DFT results

[HSEsol] CuAl5O8 (space group Pmna, #53): computed band gap = 2.33 eV